Relaxed structures from a DFT study of SiMe4 adsorbed on bare hexagonal La2O3(0001)

They can include metastable forms and reference structures, such as a clean host or a free molecule. Learned potentials proposed many of the starting structures, and made any amorphous part.

A slab (C4H12La36O54Si), relaxed in r2SCAN+rVV10 with the first 45 atoms held:
107
Lattice="11.7859 0 0 -5.893 10.2069 0 0 0 31" pbc="T T F"
O 1.963 1.134 5
O 5.891 1.134 5
O 9.82 1.134 5
O -0.001 4.536 5
O 3.927 4.536 5
O 7.856 4.536 5
O -1.966 7.938 5
O 1.963 7.938 5
O 5.891 7.938 5
La -0.001 2.267 5.603
La 3.928 2.267 5.603
La 7.856 2.267 5.603
La -1.965 5.67 5.603
La 1.963 5.67 5.603
La 5.892 5.67 5.603
La -3.93 9.072 5.603
La -0.001 9.072 5.603
La 3.928 9.072 5.603
O 3.926 0 7.106
O 7.855 0 7.106
O 11.784 0 7.106
O 1.962 3.402 7.106
O 5.891 3.402 7.106
O 9.819 3.402 7.106
O -0.002 6.805 7.106
O 3.926 6.805 7.106
O 7.855 6.805 7.106
La 1.96 1.131 8.585
La 5.888 1.131 8.585
La 9.817 1.131 8.585
La -0.005 4.533 8.585
La 3.924 4.533 8.585
La 7.853 4.533 8.585
La -1.969 7.936 8.585
La 1.96 7.936 8.585
La 5.888 7.936 8.585
O -0.004 2.265 9.241
O 3.924 2.265 9.241
O 7.853 2.265 9.241
O -1.968 5.668 9.241
O 1.96 5.668 9.241
O 5.889 5.668 9.241
O -3.933 9.07 9.241
O -0.004 9.07 9.241
O 3.924 9.07 9.241
O 1.958 1.132 11.034
O 5.889 1.13 11.027
O 9.819 1.132 11.029
O -0.004 4.531 11.029
O 3.926 4.536 11.018
O 7.852 4.534 11.028
O -1.967 7.936 11.027
O 1.958 7.937 11.03
O 5.887 7.933 11.018
La -0.007 2.267 11.69
La 3.925 2.271 11.679
La 7.855 2.265 11.683
La -1.968 5.666 11.683
La 1.963 5.665 11.684
La 5.886 5.669 11.679
La -3.938 9.066 11.678
La -0.004 9.07 11.681
La 3.928 9.069 11.684
O 7.854 0.001 13.17
O 1.986 3.414 13.152
O 5.881 3.4 13.16
O 9.806 3.406 13.157
O -0.007 6.799 13.17
O 3.927 6.8 13.156
O 7.849 6.808 13.16
O -1.968 10.204 13.17
O 5.889 10.174 13.152
La 1.978 1.121 14.64
La 7.846 4.537 14.645
La 5.888 1.131 14.664
La 9.812 1.125 14.678
La -0.001 4.541 14.677
La 3.925 4.531 14.663
La -1.968 7.937 14.664
La 1.96 7.936 14.663
La 5.891 7.937 14.663
O 0.015 2.255 15.209
O 3.926 2.263 15.276
O 7.845 2.275 15.269
O -1.981 5.67 15.268
O 1.965 5.67 15.266
O 5.889 5.668 15.266
O -3.93 9.07 15.276
O -0.003 9.07 15.273
O 3.924 9.065 15.266
H 10.765 1.116 17.444
H 9.174 1.944 17.367
H 0.483 3.721 17.444
H -1.029 4.686 17.367
C 9.953 1.553 18.034
C -0.301 4.206 18.034
H 9.502 0.754 18.627
H 0.166 4.995 18.627
Si -1.146 2.925 19.113
H 8.502 4.159 19.374
H 0.93 1.727 19.762
C 9.241 3.733 20.057
C 0.106 2.202 20.301
H 8.724 3.014 20.697
H -2.181 4.542 20.695
H -0.347 1.445 20.945
H 0.535 2.972 20.946

A slab (C4H12La36O54Si), relaxed in r2SCAN+rVV10 with the first 45 atoms held:
107
Lattice="11.7859 0 0 -5.893 10.2069 0 0 0 31" pbc="T T F"
O 1.963 1.134 5
O 5.891 1.134 5
O 9.82 1.134 5
O -0.001 4.536 5
O 3.927 4.536 5
O 7.856 4.536 5
O -1.966 7.938 5
O 1.963 7.938 5
O 5.891 7.938 5
La -0.001 2.267 5.603
La 3.928 2.267 5.603
La 7.856 2.267 5.603
La -1.965 5.67 5.603
La 1.963 5.67 5.603
La 5.892 5.67 5.603
La -3.93 9.072 5.603
La -0.001 9.072 5.603
La 3.928 9.072 5.603
O 3.926 0 7.106
O 7.855 0 7.106
O 11.784 0 7.106
O 1.962 3.402 7.106
O 5.891 3.402 7.106
O 9.819 3.402 7.106
O -0.002 6.805 7.106
O 3.926 6.805 7.106
O 7.855 6.805 7.106
La 1.96 1.131 8.585
La 5.888 1.131 8.585
La 9.817 1.131 8.585
La -0.005 4.533 8.585
La 3.924 4.533 8.585
La 7.853 4.533 8.585
La -1.969 7.936 8.585
La 1.96 7.936 8.585
La 5.888 7.936 8.585
O -0.004 2.265 9.241
O 3.924 2.265 9.241
O 7.853 2.265 9.241
O -1.968 5.668 9.241
O 1.96 5.668 9.241
O 5.889 5.668 9.241
O -3.933 9.07 9.241
O -0.004 9.07 9.241
O 3.924 9.07 9.241
O 1.96 1.129 11.028
O 5.891 1.132 11.031
O 9.816 1.132 11.03
O -0.001 4.534 11.022
O 3.923 4.535 11.022
O 7.853 4.531 11.03
O -1.97 7.937 11.028
O 1.96 7.933 11.022
O 5.891 7.936 11.027
La -0.004 2.268 11.682
La 3.925 2.268 11.682
La 7.854 2.265 11.691
La -1.966 5.666 11.682
La 1.961 5.667 11.677
La 5.887 5.666 11.682
La -3.933 9.07 11.682
La -0.001 9.069 11.682
La 3.922 9.069 11.682
O 3.925 0 13.172
O -1.948 3.412 13.152
O 1.963 3.398 13.158
O 5.868 3.41 13.154
O -0.005 6.8 13.157
O 3.925 6.802 13.158
O 7.855 6.8 13.172
O 1.962 10.18 13.152
O 5.888 10.202 13.172
La 1.962 1.13 14.667
La 5.879 1.126 14.667
La 9.828 1.124 14.665
La 0 4.535 14.652
La 3.923 4.534 14.653
La 7.854 4.545 14.667
La -1.968 7.935 14.667
La 1.961 7.932 14.652
La 5.89 7.936 14.667
O 7.855 2.264 15.213
O 0.001 2.272 15.269
O 3.921 2.271 15.275
O -1.959 5.668 15.272
O 1.961 5.667 15.262
O 5.883 5.668 15.272
O -3.932 9.069 15.275
O 0 9.062 15.27
O 3.922 9.061 15.272
H 6.539 0.458 17.387
H 9.2 0.453 17.382
H 5.648 2.009 17.394
H 10.098 2 17.383
H 6.977 4.31 17.401
H 8.765 4.304 17.381
C 6.311 1.355 17.972
C 9.434 1.351 17.965
C 7.876 4.057 17.973
Si 7.875 2.253 18.53
H 5.726 1.016 18.831
H 10.02 1.009 18.822
H 7.889 4.732 18.832
C 7.881 2.25 20.407
H 7.885 1.23 20.801
H 7 2.757 20.808
H 8.764 2.76 20.8

A slab (C4H12La36O54Si), relaxed in r2SCAN+rVV10 with the first 45 atoms held:
107
Lattice="11.7859 0 0 -5.893 10.2069 0 0 0 31" pbc="T T F"
O 1.963 1.134 5
O 5.891 1.134 5
O 9.82 1.134 5
O -0.001 4.536 5
O 3.927 4.536 5
O 7.856 4.536 5
O -1.966 7.938 5
O 1.963 7.938 5
O 5.891 7.938 5
La -0.001 2.267 5.603
La 3.928 2.267 5.603
La 7.856 2.267 5.603
La -1.965 5.67 5.603
La 1.963 5.67 5.603
La 5.892 5.67 5.603
La -3.93 9.072 5.603
La -0.001 9.072 5.603
La 3.928 9.072 5.603
O 3.926 0 7.106
O 7.855 0 7.106
O 11.784 0 7.106
O 1.962 3.402 7.106
O 5.891 3.402 7.106
O 9.819 3.402 7.106
O -0.002 6.805 7.106
O 3.926 6.805 7.106
O 7.855 6.805 7.106
La 1.96 1.131 8.585
La 5.888 1.131 8.585
La 9.817 1.131 8.585
La -0.005 4.533 8.585
La 3.924 4.533 8.585
La 7.853 4.533 8.585
La -1.969 7.936 8.585
La 1.96 7.936 8.585
La 5.888 7.936 8.585
O -0.004 2.265 9.241
O 3.924 2.265 9.241
O 7.853 2.265 9.241
O -1.968 5.668 9.241
O 1.96 5.668 9.241
O 5.889 5.668 9.241
O -3.933 9.07 9.241
O -0.004 9.07 9.241
O 3.924 9.07 9.241
O 1.958 1.132 11.03
O 5.888 1.129 11.027
O 9.819 1.132 11.03
O -0.004 4.531 11.03
O 3.926 4.534 11.022
O 7.851 4.534 11.022
O -1.967 7.937 11.028
O 1.958 7.937 11.028
O 5.888 7.934 11.022
La -0.004 2.265 11.691
La 3.924 2.268 11.682
La 7.853 2.268 11.682
La -1.971 5.666 11.682
La 1.962 5.666 11.682
La 5.888 5.668 11.677
La -3.936 9.069 11.682
La -0.004 9.07 11.682
La 3.926 9.069 11.682
O 1.979 3.41 13.154
O 5.888 3.399 13.157
O 9.798 3.41 13.153
O -0.005 6.801 13.172
O 3.924 6.801 13.157
O 7.853 6.801 13.157
O -1.969 10.204 13.172
O 1.96 10.204 13.172
O 5.888 10.182 13.153
La 1.969 1.126 14.666
La 5.888 1.131 14.667
La 9.807 1.126 14.666
La -0.005 4.544 14.666
La 3.927 4.535 14.652
La 7.85 4.535 14.652
La -1.968 7.936 14.667
La 1.959 7.936 14.667
La 5.888 7.932 14.652
O -0.005 2.265 15.215
O 3.928 2.272 15.272
O 7.848 2.272 15.271
O -1.977 5.668 15.271
O 1.968 5.668 15.271
O 5.888 5.667 15.263
O -3.937 9.062 15.27
O -0.005 9.07 15.275
O 3.927 9.062 15.271
H 1.315 0.459 17.384
H 10.441 0.46 17.386
H 2.213 2.005 17.393
H 9.55 2.011 17.384
H -0.903 4.313 17.39
H 0.885 4.31 17.392
C 1.547 1.355 17.97
C 10.211 1.36 17.967
C -0.01 4.062 17.973
Si -0.013 2.258 18.53
H 2.13 1.011 18.829
H 9.622 1.023 18.825
H -0.01 4.737 18.832
C -0.015 2.254 20.407
H -0.018 1.235 20.801
H -0.897 2.765 20.803
H 0.868 2.761 20.805

A slab (C4H12La36O54Si), relaxed in r2SCAN+rVV10 with the first 45 atoms held:
107
Lattice="11.7859 0 0 -5.893 10.2069 0 0 0 31" pbc="T T F"
O 1.963 1.134 5
O 5.891 1.134 5
O 9.82 1.134 5
O -0.001 4.536 5
O 3.927 4.536 5
O 7.856 4.536 5
O -1.966 7.938 5
O 1.963 7.938 5
O 5.891 7.938 5
La -0.001 2.267 5.603
La 3.928 2.267 5.603
La 7.856 2.267 5.603
La -1.965 5.67 5.603
La 1.963 5.67 5.603
La 5.892 5.67 5.603
La -3.93 9.072 5.603
La -0.001 9.072 5.603
La 3.928 9.072 5.603
O 3.926 0 7.106
O 7.855 0 7.106
O 11.784 0 7.106
O 1.962 3.402 7.106
O 5.891 3.402 7.106
O 9.819 3.402 7.106
O -0.002 6.805 7.106
O 3.926 6.805 7.106
O 7.855 6.805 7.106
La 1.96 1.131 8.585
La 5.888 1.131 8.585
La 9.817 1.131 8.585
La -0.005 4.533 8.585
La 3.924 4.533 8.585
La 7.853 4.533 8.585
La -1.969 7.936 8.585
La 1.96 7.936 8.585
La 5.888 7.936 8.585
O -0.004 2.265 9.241
O 3.924 2.265 9.241
O 7.853 2.265 9.241
O -1.968 5.668 9.241
O 1.96 5.668 9.241
O 5.889 5.668 9.241
O -3.933 9.07 9.241
O -0.004 9.07 9.241
O 3.924 9.07 9.241
O 1.96 1.129 11.029
O 5.89 1.132 11.028
O 9.815 1.132 11.029
O -0.002 4.533 11.018
O 3.922 4.533 11.018
O 7.853 4.531 11.033
O -1.969 7.937 11.028
O 1.96 7.934 11.029
O 5.889 7.937 11.028
La -0.005 2.268 11.684
La 3.925 2.268 11.685
La 7.853 2.262 11.691
La -1.963 5.665 11.678
La 1.96 5.663 11.678
La 5.883 5.665 11.678
La -3.933 9.071 11.681
La -0.003 9.072 11.683
La 3.923 9.072 11.684
O -1.944 3.413 13.153
O 1.961 3.401 13.157
O 5.864 3.413 13.153
O -0.008 6.793 13.16
O 3.928 6.792 13.159
O 7.853 6.801 13.17
O -1.965 10.203 13.17
O 1.959 10.193 13.156
O 5.887 10.203 13.169
La 7.853 4.552 14.641
La 1.96 7.925 14.643
La 1.961 1.129 14.664
La 5.882 1.129 14.68
La 9.825 1.129 14.678
La -0.006 4.534 14.664
La 3.927 4.533 14.664
La -1.97 7.933 14.663
La 5.891 7.933 14.663
O 7.854 2.286 15.214
O 0.001 2.267 15.266
O 3.921 2.266 15.268
O -1.97 5.668 15.276
O 1.96 5.666 15.267
O 5.891 5.668 15.276
O -3.933 9.069 15.273
O 0.001 9.055 15.266
O 3.92 9.055 15.264
H 9.461 0.145 17.346
H 6.282 0.139 17.356
H 6.369 1.928 17.478
H 9.366 1.935 17.466
C 6.341 0.991 18.045
C 9.403 0.999 18.033
H 5.427 0.989 18.643
H 10.322 1.003 18.624
Si 7.876 0.862 19.114
H 1.992 8.591 19.272
H 7.875 3.229 19.867
C 1.992 9.415 19.99
C 7.878 2.256 20.363
H 1.113 9.296 20.628
H 2.877 9.302 20.621
H 6.999 2.212 21.01
H 8.763 2.215 21.003
